Simulation summary

Q: What does GGA-PBEsol give for the (11-20) surface of CoPt2Ni2 (R3m) (6.6 Å film)?
A: The vacuum work function is 4.91 eV.

Q: What does r²SCAN give for Mg_Ca in CaPtF6 (R-3, no. 148) (sublattice concentration 1/4)?
A: The substitution energy is 1.67 eV.

Q: What does r²SCAN give for the (110) surface of Ti3GeC (Cmcm) (12.1 Å film)?
A: The surface energy is 2.58 J/m².

Task: estimate the r²SCAN result for the (0001) face of Fe9PtPd2 (P-3m1, no. 164) (19.1 Å slab).
Answer: D(E) averaged from about 0.2 eV below to about 0.2 eV above E_F 0.987 states/eV per atom, spin polarisation in the vicinity of the Fermi level -76.13 % and maximum local spin moment 3.089 μB

Task: estimate the MACE-MPA-0 (machine-learned potential) result for V_Y^0 (site 4 of 4) in Y5Ga3 (C2/m, no. 12) (32-atom host supercell, Y-rich regime).
Answer: E_form 2.24 eV

Task: estimate the HSE result for Ga_Sr^0 in SrAg3Ga2 (P-1, no. 2) (24-site supercell).
Answer: D(E) averaged from about 0.4 eV below to about 0.4 eV above E_F 0.366 states/eV per atom

Q: What does r²SCAN+SOC give for V_Ir^0 in Ir2PdSi2 (P4/mbm, no. 127) (40 atoms per supercell, pure elements as reference) (remark: doubtful: it includes the strain energy of another functional's geometry)?
A: The E_form is 1.07 eV.

Q: What does TASK give for Ru substituting for Sn in Fe3Sn (P63/mmc) (1 in 6)?
A: The D(E) averaged from about 0.4 eV below to about 0.4 eV above E_F is 0.670 states/eV per atom, the spin polarisation in the vicinity of the Fermi level is -47.09 %, the net magnetic moment of the simulation cell (spin only) is 48.87 μB and the maximum local spin moment is 2.759 μB.

Q: What does SevenNet-l3i5 (machine-learned potential) give for the (010) face of ordered PbSe0.5Te0.5 (Pmn21, no. 31) (12.6 Å slab)?
A: The surface energy is 0.11 J/m².

Task: estimate the r²SCAN+SOC result for V_Zn^0 (site 1 of 3) in ordered Cd0.2Hg0.2Zn0.6Te (P1, no. 1) (30-site supercell).
Answer: theoretical widest DOS gap near the Fermi level E_F 0.851 eV and theoretical gap between the highest occupied and lowest unoccupied levels 0.000 eV

Task: estimate the WC result for Zr2VCu3 (R-3m, no. 166).
Answer: magnetic moment per atom 0.17 Bohr magnetons per atom

Q: What does MACE-MPA-0 (machine-learned potential) give for La2CdZnSbPO2 (I212121, no. 24)?
A: The average volume per atom is 20.8 Å³/atom.